First-principles data

Crystal, System, Theory, Remark, Result
wurtzite aluminium nitride, "yttrium–silicon defect pair (Y_Al–Si_Al), q = 0, S = 1/2, approximately C1 symmetry", PBEsol on HSE06 geometries, -, total spin-up minus spin-down population of the Al atoms 0.27 electrons; total spin-up minus spin-down population of the N atoms 0.38 electrons; total spin-up minus spin-down population of the Si atoms 0.20 electrons; total spin-up minus spin-down population of the Y atoms 0.15 electrons
glassy InGaZnO4, "O atom (bonded to 1 In, 1 Ga and 1 Zn; 3.22 Å from the defect) at an O vacancy with one H 2.2 Å away (charge -1; as H on metal; the missing O was bonded to 1 Ga and 2 Zn; the metals nearest to the vacant site are Zn at 1.6 Å, Ga at 1.7 Å, Zn at 1.7 Å, Zn at 2.7 Å and Zn at 3.3 Å)", r²SCAN, "such values missed their lab check; a learned potential made the glass; it may ionize in a larger cell; metals trap two of the electrons, and in HSE06 such forms are almost never as stable as charge +1", C_Q(¹⁷O) 4.36 MHz; quadrupolar asymmetry parameter ηQ 0.43
amorphous InGaO_x (In/Ga = 2/1), "O atom (neighbours In at 2.08 Å (which has 5 O), In at 2.12 Å (5 O), In at 2.18 Å (5 O), In at 2.61 Å (6 O); 2.58 Å from the defect) at interstitial H (charge -1; as H on metal; nearest metals In at 1.9 Å, In at 1.9 Å, Ga at 2.3 Å, In at 3.2 Å and Ga at 3.3 Å)", LAK ΔSCF on r²SCAN geometries, "not checked against measurements; a learned potential made the glass; usually not the lowest form at this charge; without the cell's charged background, about 0.2 eV higher per unit of positive charge", O 1s core-level binding energy shift relative to the O average in the defect-free film -0.31 eV
(2×1)-reconstructed Si(100) surface with each dimer capped by one OH and one H and all OH on the same side of the row, "band of the Hf-Cl stretch of Cl bonded to Hf (3 modes per cell) at the reacting site before the step O-H* + O-HfCl3* → (O)2HfCl2* + HCl (earlier: HfCl4 binds at O-H and loses Cl as HCl), in-plane cell area of 1.2 nm²", r²SCAN+rVV10, -, "lowest harmonic frequency in the band 349 1/cm; max. harmonic freq. in the band 375 1/cm; harmonic frequency (E ⊥ surface) 370 1/cm; band position (harmonic, electric vector parallel to the surface) 364 1/cm"
LaAlO3 with an amorphous structure, "one Kr atom, at one cell's bottleneck, in a ring of 5 Al and 5 O atoms, centred 1.62 Å from the nearest atom of the undisturbed glass, closest contact Kr to O 2.56 Å", r²SCAN+rVV10, a learned potential made the glass; bonds of the glass change; a lower path may be missing, length of the jump through the saddle point 4.6 Å; maximum displacement of any glass atom between the initial and final states of the hop 1.0 Å; Em of that single hop from its higher-energy site (coarser settings) 1.36 eV; energy barrier for that single jump from its lower-energy side at coarser settings 2.68 eV
amorphous GaZnO_x (Ga/Zn = 1/2), "Ga atom (with a share of the trapped electrons; neighbours O at 1.93, 1.96 and 2.01 Å; nearest metal Zn at 2.57 Å; 1.7 Å from the defect) at an O vacancy holding one H (charge -1; as H on metal; the missing O was bonded to 1 Ga and 3 Zn; nearest metals Zn at 1.3 Å, Ga at 1.7 Å, Zn at 2.0 Å, Zn at 2.1 Å and Zn at 3.2 Å)", r²SCAN, "a learned potential made the glass; it may ionize in a larger cell; metals trap two of the electrons, and in HSE06 such forms are almost never as stable as charge +1", "change in atomic-sphere s occupancy Δns (same atom, with the defect minus without) 0.19"
amorphous In-Ga-Zn-O (In:Ga:Zn = 2:1:3), "11 non-hydroxyl O atoms (those within 4 Å of the defect) at interstitial H (charge -1; as a hydroxyl; nearest metals Zn at 2.4 Å, Ga at 2.4 Å, In at 2.6 Å, In at 2.8 Å and Zn at 3.0 Å)", r²SCAN, "not checked against measurements; a learned potential made the glass; metals trap two of the electrons, and in HSE06 such forms are almost never as stable as charge +1; without the cell's charged background, about 0.2 eV higher per unit of positive charge", mean initial-state chemical shift in O 1s binding energy with respect to the same sites in the defect-free host -0.06 eV
Al2O3 layer on the (0001) surface of GaN, Al atom (bonded to 4 O at 1.75 to 1.89 Å; 2.4 Å from the defect's centre; 2.2 Å into the amorphous Al2O3 from the interface at the Ga face (0001) of GaN) at an O vacancy with added H (charge +1; 0.7 Å into the amorphous Al2O3 from the interface at the Ga face (0001) of GaN) in a stack, r²SCAN ΔSCF on HSE06 geometries, atoms' shifts narrowly missed their lab check; one small model of the interface; the glass has partly ordered; the frozen core made Al's shifts 12% off in test molecules, Al 2p chemical shift relative to the same atom in the absence of the defect 0.99 eV